DFT results

At the RPA@r2SCAN level, B2 WMo (Pm-3m) shows an energy relative to the Cmmm structure of 1.08 meV/atom.